Simulation summary

With PBEsol on HSE06 geometries, we obtain for a nearest-neighbor P_{Si}–V_{C} pair in 4H-SiC (4H polytype, charge 0, spin 1/2, on the quasi-cubic site of C and the quasi-cubic site of Si, about Cs symmetry, nucleus: Si with 4 C at 1.88 to 1.89 Å, 3.06 Å from the atom with the most spin, mean of 2 alike) (remark: the isotropic part lacks core polarization) an isotropic hyperfine constant a(²⁹Si) of -31.4 MHz and an axial component b of the ²⁹Si hyperfine tensor (A∥ = a + 2b) of -2.12 MHz.
With HSE, we obtain for a nearest-neighbor Te_{Si}–V_{Si} pair in Si (charge +1, spin 1/2, about Cs symmetry, nucleus: Si with 4 Si at 2.34 to 2.38 Å, 5.94 Å from the atom with the most spin, mean of 2 alike) (remark: the isotropic part lacks core polarization) an isotropic hyperfine constant a(²⁹Si) of -15.0 MHz and an axial component b of the ²⁹Si hyperfine tensor (A∥ = a + 2b) of -3.08 MHz.
Calculations on Zn on Si's site in Si2N2O [Cmc21] (charge 0, spin 1, about C1 symmetry, nucleus: Si with 1 O at 1.61 Å and 3 N at 1.71 to 1.74 Å, 1.74 Å from the atom with the most spin) with HSE (remark: the isotropic part lacks core polarization) yield an isotropic hyperfine constant a(²⁹Si) of 14.7 MHz and an axial component b of the ²⁹Si hyperfine tensor (A∥ = a + 2b) of 0.17 MHz.
With HSE, we obtain for the P_{N} defect in β-Si3N4 [P63/m] (charge +1, spin 1/2, on the N site with 3 Si at a mean 1.73 Å, about C3h symmetry, nucleus: Si with 4 N at 1.73 to 1.76 Å, 3.38 Å from the atom with the most spin, mean of 6 alike) (remark: this charge is never the stable one; the isotropic part lacks core polarization) an isotropic hyperfine constant a(²⁹Si) of 2.84 MHz and an axial component b of the ²⁹Si hyperfine tensor (A∥ = a + 2b) of -0.51 MHz.
With PBEsol on HSE06 geometries, we obtain for interstitial Fe in α-quartz SiO2 [P3221] (charge +1, spin 3/2, about C2 symmetry, nucleus: Si with 4 O at 1.59 to 1.65 Å, 2.73 Å from the atom with the most spin) (remark: the isotropic part lacks core polarization) an isotropic hyperfine constant a(²⁹Si) of 2.61 MHz and an axial component b of the ²⁹Si hyperfine tensor (A∥ = a + 2b) of -0.71 MHz.